Computed values

gaseous InMe2(NSi2H6), name: (disilylamido)dimethylindium
functional: ωB97X-D3(BJ)
zero-point vibrational energy (ZPVE): 3.500 eV

a-InGaZnO (In:Ga:Zn = 4:1:1), O atom (bonded to 4 In; 2.81 Å from the defect) at interstitial H (charge -1; as H on metal; nearest metals In at 1.9 Å, In at 2.0 Å, Ga at 2.8 Å, In at 3.0 Å and In at 3.1 Å)
functional: DFT-r2SCAN
remark: such values missed their lab check; a learned potential made the glass; usually not the lowest form at this charge
¹⁷O C_Q: 2.27 MHz
η (EFG): 0.07

HfO$_2$($\bar{1}$11) (monoclinic, hydroxylated, 2.3 terminal OH nm⁻² + 2.3 bridging OH nm⁻²), O atom (bonded to H and C, and to Hf of the surface; donating an H bond to O) of intact adsorbed iPrOH, adsorption density 0.76 nm⁻²
functional: r²SCAN on r²SCAN+rVV10 geometries
ground-state q$_{Bader}$(O): -1.26 e
QTAIM charge of O in the presence of the core hole, including the hole's charge: -0.77 e
Bader electrons gained by the adsorbate upon core-hole creation (overestimates the charge transfer): 0.18

fcc Rh, Rh-vacancy-assisted migration of Rh-site Re, path: the lowest for long-range travel
functional: DFT-r2SCAN
remark: a rival form or path lies close; the same calculation in PBEsol missed its lab check
migration volume (positive if pressure raises the barrier): 3.1 Å^3
lowest slope of migration energy vs. tensile biaxial strain in the (111) plane among hop orientations: -104 meV/%
highest slope of migration energy vs. tensile biaxial strain in the (111) plane among hop orientations: -56 meV/%
min. dE_m/dε over orientations (uniaxial stress ∥ [100], tensile ε > 0): -128 meV/%
upper limit over orientations of the slope of hopping barrier versus tensile strain, uniaxial loading along [100]: 32 meV/%

Si(100) (2×1) surface with two H per dimer, one on each dimer atom, reaction Si-H* + SiPh(OMe)3 → Si-SiPh(OMe)2* + MeOH (ligand exchange on a hydrogen-ended surface), 1.18 nm² surface cell
functional: ωB97M-V//r²SCAN+rVV10
remark: not checked against measurements
activation energy with respect to the adsorbed reactant: 2.01 eV
apparent activation energy (TS relative to the separated reactants): 1.37 eV
E$_a$,rev (from adsorbed products): 1.20 eV
overall activation energy, largest rise from any state to a later one, with desorption included: 2.01 eV

HCHO adsorbed on the Si-terminated (112) surface of tetragonal MoSi$_2$
functional: RPBE//rev-vdW-DF2
remark: the same calculation in rev-vdW-DF2 missed its lab check on binding energies
ΔG of adsorption at 200 °C and a pressure of 10 Pa, harmonic adsorbate model: 0.15 eV
ΔG of adsorption at 300 °C and a pressure of 10 Pa, harmonic adsorbate model: 0.41 eV
ΔG of adsorption at 400 °C and a pressure of 10 Pa, harmonic adsorbate model: 0.67 eV

wurtzite AlN co-doped with Sr (4.17% of cation sites) and Sn (4.17% of cation sites), no applied stress, one quasirandom Al$_{44}$Sr$_2$Sn$_2$N$_{48}$ supercell, single-domain homogeneous reversal by way of the h-BN-type structure
functional: DFT-r2SCAN
remark: not checked against measurements
energy barrier to polarisation reversal, ΔE$_b$: 279.2 meV per formula unit
total energy change on polarization reversal with the dopant configuration frozen: 7.7 meV per formula unit
½ΔP on switching, c-axis component: 130.0 μC/cm2

bare W(110) substrate, ordered monolayer of the thiol C11H24OS (R-SH → RS* + ½ H2, R = 11-hydroxyundecyl), areal density 3.54 nm⁻², 1-molecule supercell
functional: r²SCAN+rVV10 on rev-vdW-DF2 geometries
remark: this kind of calculation missed its lab check; such changes were mostly too negative
work function difference (coated minus uncoated): -2.72 eV

In in place of one Mo atom 2.4 Å below the Si-terminated Mo3Si(110) surface
functional: RPBE on rescaled rev-vdW-DF2 geometries
remark: the same calculation in rev-vdW-DF2 missed its lab check on pure metals
ΔE$_{sub}$ (In from InH$_3$(g) − 3/2 H$_2$(g), Mo to Mo(s)): 1.15 eV
ΔE$_{seg}$ (this site minus the equivalent site at 4.1 Å depth): -0.07 eV

YAG (Y$_3$Al$_5$O$_{12}$), substitutional B impurity at the Al site, 24d site, 4-fold O coordination, mean distance 1.77 Å
functional: r²SCAN with HSE06 band edges + a polaron self-interaction correction
remark: a charge may not be stable; the host's gap may be too narrow; the carriers probably lie mostly on the host's atoms
E(+/0) - E$_{VBM}$: 1.47 eV
donor ionization energy (+/0): 4.79 eV

Ru_i in Si-rich a-SiN:H with 13 at.% H, in the +2 charge state, mean over the most stable site of each cell
functional: DFT-r2SCAN
remark: this method missed its lab check; the glass is a bond-switching model
shortest Ru–X distance (X = any atom): 1.65 Å

gaseous WCl2(NH2)4
functional: PBE0-D3(BJ)
total dipole moment: 5.88 D
energy of the highest occupied molecular orbital: -7.03 eV
calculated E$_{gap}$ (HOMO-LUMO): 4.31 eV
E$_{ZPE}$: 285.9 kJ/mol
S° at T = 298 K: 434 J/(mol K)
harmonic frequency of the strongest IR band: 552 1/cm

a shorted capacitor of tetragonal (P4mm) PbTiO3 (001) between SrO-ended SrNbO3(001) electrodes, 17 cation planes thick, ending in TiO2, cubic perovskite SrNbO3 strained to fit the film, abrupt single-domain model, planes counted from the interface that the polarization points away from
functional: r²SCAN+rVV10
remark: not checked against measurements
polar cation–anion offset (out of plane, cation plane no. 13): 0.19 Å
polar cation–anion offset (out of plane, cation plane no. 14): 0.20 Å
polar cation–anion offset (out of plane, cation plane no. 15): 0.09 Å
polar cation–anion offset (out of plane, cation plane no. 16): 0.04 Å
polar cation–anion offset (out of plane, cation plane no. 17): -0.04 Å

tetragonal P42/nmc HfO$_2$ with Yb substituting 18.8% of the cation sites and charge-compensating vacancies on 4.69% of the O sites, stress-free, Hf$_{26}$Yb$_6$O$_{61}$ SQS supercell, one configuration
functional: r²SCAN+rVV10
remark: the tetragonal cell is distorted, and is tetragonal only on average; nearer to cubic than to tetragonal
mean Z* of Yb: 3.88 e
mean Z* of Hf: 5.19 e
mean Z* of O: -2.59 e

ScO(OH)⁻(g) → Sc(OH)⁻(g) + O(g)
functional: ωB97M-V//ωB97X-D3(BJ)
remark: not checked against measurements
ΔE of dissociation at 0 K: 6.94 eV

aqueous [Hf(C10H12N2O8)(H2O)2], dodecahedral, singlet, ligand bound by 2 amine N and 4 carboxyl O; ligand, in any protonation state: ethylenediaminetetraacetate
functional: B3LYP-D4/C-PCM with 12 explicit outer waters
average Hf–O(carboxyl) bond length: 2.136 Å
average Hf–N(amine) bond length: 2.490 Å
mean Hf–O(aqua) distance: 2.242 Å
no. of H-bonds donated to outer H₂O: 4
number of H-bonds accepted from outer-shell waters: 6

model native oxide of Cu: Cu$_2$O(100), bridging OH coverage 5.6 per nm², reaction O-[C3H9Si]* + Ru(EtCp)2 → O-Ru(EtCp)* + [C3H9Si]EtCp (Ru(EtCp)2 = bis(ethylcyclopentadienyl)ruthenium) at a full inhibitor layer of (dimethylamino)trimethylsilane (bound by SiMe3(NMe2) + H* → SiC3H9* + C2H7N; 2.8 per nm²), less one molecule per cell,, cell footprint 1.43 nm², gas pressure set to 10 Pa
functional: transition-state theory on rev-vdW-DF2//r²SCAN+rVV10
remark: not checked against measurements; from a constrained structure, not a true saddle; the final products' energy is unknown; with estimated vibrations
log10(r$_{net}$ / s⁻¹) per site at 150 °C, competing reactions neglected: -54.0
log10(r$_{net}$ / s⁻¹) per site at 250 °C, competing reactions neglected: -44.0
log10(r$_{net}$ / s⁻¹) per site at 350 °C, competing reactions neglected: -37.1

Rh interstitial in a-SiO$_2$, defect charge +1, ensemble average over cells
functional: DD-PBE0 on r²SCAN geometries
remark: the same calculation in r2SCAN missed its lab check; a learned potential made the glass
migration barrier over 10 Å from the lowest-energy site: 0.60 eV

adsorbed Co(NO) on Si-terminated CoSi$_2$(111) carrying 2.7 pre-adsorbed Co per nm², surface cell area 1.12 nm²
functional: rev-vdW-DF2
remark: this method missed its lab check on clean surfaces; the program warned about an electronic state
formation energy ΔE$_f$ with respect to solid cobalt and gaseous NH$_3$, H$_2$O and H$_2$: 1.45 eV
coverage-induced change in adsorption energy from the clean surface (positive if weaker): 0.29 eV

wurtzite ZnO [P63mc], Cu on Zn's site, charge 0, spin 1/2, about Cs symmetry, nucleus: Zn with 4 O at 1.97 to 1.98 Å, 3.22 Å from the atom with the most spin, mean of 2 alike
functional: DD-PBE0 on HSE06 geometries
remark: its structure isn't quite that of the measured centre; the isotropic part lacks core polarization
⁶⁷Zn isotropic hyperfine interaction A$_{iso}$: 0.68 MHz
b(⁶⁷Zn) (hyperfine convention A∥ = a + 2b): 0.36 MHz

dissociation of gaseous IrH(PF$_3$)$_3$ into IrH(PF$_3$)$_2$ and PF$_3$
functional: r²SCAN-D4//ωB97X-D3(BJ)
remark: not checked against measurements
BDE at 0 K: 2.30 eV

reaction Ru(C6H6)(chd)* + O* → Ru(chd)* + cyclo[CH(O)CHCHCHCHCH]* on Ru(10-15), chd: 1,3-cyclohexadiene
functional: harmonic transition-state theory on RPBE//rev-vdW-DF2
remark: an earlier saddle may be higher
lg(k$_f$/s⁻¹) at 200 °C, site-normalised, unit coverages: -9.9
lg(k$_f$/s⁻¹) at 300 °C, site-normalised, unit coverages: -5.8
lg(k$_f$/s⁻¹) at 400 °C, site-normalised, unit coverages: -3.0
log10 of the reverse reaction rate per site in s⁻¹ at unit coverages and 300 °C: -10.9

C interstitial near the SiO$_2$/4H-SiC(11$\bar{2}$0) interface, 4.7 Å into the amorphous SiO2 from interface 1, bonded to 2 O + 1 Si at charge +2, bonded to 1 O + 2 Si at charge -2, Fermi level at the VBM of 4H-SiC, against graphite
functional: DFT-HSE06
remark: one site in one model; includes a wider rearrangement of the stack; not converged with the cell's size; not checked against measurements
defect formation energy E$_f$ for q = +2: 1.58 eV

free-standing Hf$_{0.5}$Zr$_{0.5}$O$_2$ slab (parent phase: polar orthorhombic Pca21, orientation: (001), cation layers: 6), polar axis c, Hf and Zr in alternate planes, 1×2 cell, with 2 × (OH⁻ added on the positive face and H⁺ added on the negative face), doped with 1 Ge for Hf per 53 Å² cell, dopants in the outermost cation layer at the polarization's positive face
functional: r²SCAN on r²SCAN+rVV10 geometries
remark: not checked against measurements; sensitive to the arrangement of H
dopant-induced shift in the vacuum-level step ΔE$_{vac}$ (P+ surface minus P− surface): -0.05 eV

an O vacancy near the interface of amorphous Al2O3 on amorphous In3GaZn2O8, 1.1 Å into the amorphous In3GaZn2O8 from interface 1, at a site bonded to 1 Ga + 1 In + 1 Zn, Fermi level at the VBM of amorphous In3GaZn2O8, against O2 molecules
functional: DFT-HSE06
remark: one site in one model; includes a wider rearrangement of the stack; not converged with the cell's size; not checked against measurements
defect formation energy E$_f$ for q = +1: 0.76 eV
defect formation energy E$_f$ for q = 0: 3.60 eV

gas-phase reaction Al(NMe2)3 → AlH(NMe2)2 + MeN=CH2
functional: PBE0-D3(BJ)
transition-state imaginary wavenumber (magnitude): 491 1/cm
breaking C-H bond length in the transition state: 1.823 Å
breaking Al-N bond length in the transition state: 1.999 Å
forming Al-H bond length in the transition state: 1.710 Å

the gas-phase dissociative ionization e⁻ + BH2I → BHI + H⁺ + 2 e⁻
functional: B2GP-PLYP-D3(BJ)//ωB97X-D3(BJ)
remark: not checked against measurements
minimum energy thermochemically required for the reaction at 0 K: 17.91 eV

GaEt3 adsorbed on bare anatase TiO2(101), associative (non-dissociative) adsorption at 0.86 nm⁻²
functional: r²SCAN+rVV10
q$_{ads}$ (Bader, net): 0.05 e
shift in the local vacuum level above the surface upon adsorption: -0.13 eV

Y-O bond breaking by OH⁻(aq) in Y$_2$O$_3$ modeled as an YCl$_2$(H$_2$O)-OY(OH)$_2$(H$_2$O) cluster, reactants plus 3 explicit H2O, etchant conc. 1 M, hydrolysis route
functional: ωB97M-V/C-PCM//B3LYP-D4
remark: this method missed its lab check; the change with temperature is unreliable; rough, as its top isn't a saddle; the metal has fewer neighbors than in many solids, so may react far more easily than its film; the metal may hold too few waters; ωB97M-V's barriers on metals are below measured ones; forms with a further bridge, which can be much lower, were left out
per-bond log10 TST rate (rate in s⁻¹) for 1 M etchant at T = 80 °C: 0.9

Cl atom loss from gaseous PFCl to form PF
functional: B2GP-PLYP-D3(BJ)//ωB97X-D3(BJ)
remark: not checked against measurements
BDE at 0 K: 3.41 eV

aqueous-phase Ge–Ge cleavage reaction of Ge(OH)$_3$-GeH$_3$ (a cluster model for Ge) with F⁻, microsolvated by 3 extra waters, 1 mol/L etchant, associative route
functional: ωB97M-V/SMD//B3LYP-D4
remark: this method missed its lab check; ωB97M-V's barriers for Ge and SiGe are far above those from measured etch rates
maximum Gibbs energy rise from the reactants or any minimum to a later transition state at 25 °C: 131.1 kJ/mol
per-bond log10 TST rate (rate in s⁻¹) for 1 M etchant at T = 25 °C: -10.2
dilute-limit log k at 25 °C (k = second-order Eyring rate constant per bond in M⁻¹ s⁻¹): -10.2

GaN [#186], As substituting for Ga at the I1 intrinsic stacking fault on (0001), q = 0
functional: DFT-r2SCAN
remark: not checked against measurements
segregation energy at the site closest to the fault plane (negative = bound): -0.072 eV
change in fault energy per 1% of sites, estimated for a dilute random solid solution: -0.8 mJ/m²